DFT results

We ran r2SCAN on cubic Zr2Rh6B (space group Fm-3m) and found that its density is 10.46 g/cm³, its energy above competing phases is -110 meV/atom, its cohesive energy is 6.46 eV/atom and its states at Fermi level is 0.66 per eV per atom. When rhombohedral Co2Sn3Te3 (space group R-3) is calculated with r2SCAN, the net magnetic moment is 0.00 μB per atom.